formula; symmetry; case; functional; result
RuNiPtTi; F-43m; -; PBEsol; magnetic moment 0.19 μB/atom
As3 In5 S3; Pmm2; biaxial ε_∥ = +3.6%, (010) plane; r2SCAN; "energy relative to the unstrained cell 18.18 meV/atom; mean in-plane stress, positive in tension 2.772 GPa"